[GGA-PBEsol] In2AlGaTe6 in P1 (remark: doubtful): CBM effective mass = 0.31 m_e
[PBEsol+U] tetragonal ordered Mg₀.₅Cd₀.₂₅Zn₀.₂₅Te in P-42m: CBM effective mass = 0.12 m_e
[r2SCAN+SOC] rhombohedral In₂GaNaCl₆ in R-3: CBM effective mass = 0.71 m_e
[GGA-PBEsol] trigonal Pt₂TiO₆ in P-31m: CBM effective mass = 0.62 m_e
[r²SCAN] tetragonal InK₂F₅ in P4/mmm: CBM effective mass = 0.64 m_e
[LDA (VWN)] cubic HgBaRbAs in F-43m: CBM effective mass = 0.17 m_e
[GGA-PBEsol] half-Heusler titanium cobalt antimonide in F-43m, +0.75% (001) biaxial strain (remark: doubtful): CBM effective mass = 2.11 m_e
[optB86b-vdW] MgAg2HfTe4 in I-42m: CBM effective mass = 0.73 m_e
[r²SCAN] trigonal PbCd₂S₂Te in P3m1: CBM effective mass = 0.30 m_e
[DFT-LDA] Cs2HgBr3Cl in Cm: CBM effective mass = 0.32 m_e
[DFT-LDA] trigonal AgAuF₆ in P312: CBM effective mass = 1.01 m_e
[PBEsol+D3(BJ)] MgGa2GeN4 in I-42m: CBM effective mass = 0.19 m_e
[HSE] orthorhombic ZnMg₂STe₂ in Imm2: CBM effective mass = 0.21 m_e
[TASK] triclinic Zr₂SnSe₃S₃ in P1: CBM effective mass = 0.48 m_e
[rVV10] rhombohedral GeSc₂S₄ in R3m (remark: doubtful: the gap is so narrow that the bands may be inverted): CBM effective mass = 0.76 m_e
[r²SCAN] trigonal SnSr₂Se₃ in P-3m1: CBM effective mass = 0.27 m_e
[r2SCAN+SOC] monoclinic Sn₂Mg₃Te₅ in C2/m: CBM effective mass = 0.25 m_e
[N12] PbCdSnS3 in P3m1 (remark: doubtful): CBM effective mass = 0.27 m_e
[r²SCAN] YSc2InN4 in Pmmm: CBM effective mass = 0.34 m_e
[r²SCAN] trigonal ordered Cd₀.₇₅Hg₀.₂₅Se₀.₅Te₀.₅ in P3m1 (remark: doubtful: the gap is so narrow that the bands may be inverted): CBM effective mass = 0.05 m_e
[GGA-PBEsol] tetragonal CuScOTe in P4/nmm: CBM effective mass = 1.51 m_e
[DFT-LDA] rhombohedral BiTlAg₂Cl₆ in R3: CBM effective mass = 3.17 m_e
[r²SCAN] trigonal LuY₃O₆ in P3m1: CBM effective mass = 0.81 m_e
[AK13] monoclinic ordered Hf₀.₅Ti₀.₅O₃ in Pm (remark: doubtful): CBM effective mass = 4.01 m_e
[r²SCAN] rhombohedral ZnB₂GeO₆ in R-3: CBM effective mass = 0.60 m_e
[optB88-vdW] rhombohedral CsGeF₃ in R3c: CBM effective mass = 0.81 m_e
[r²SCAN] cubic MgCa₃Se₄ in Pm-3m: CBM effective mass = 0.21 m_e
[HLE16] monoclinic InKCs₂Br₃Cl in Pm: CBM effective mass = 0.92 m_e
[r²SCAN] tetragonal GaCd₂AuTe₄ in I-42m: CBM effective mass = 0.04 m_e
[SCAN+rVV10] rhombohedral InZn₃ScO₆ in R3m: CBM effective mass = 0.25 m_e
[GGA-PBEsol] tetragonal ordered Mg₀.₂Cd₀.₈S in I-4m2: CBM effective mass = 0.15 m_e
[rMGGAC] hexagonal ZnCsSb in P-6m2: CBM effective mass = 0.77 m_e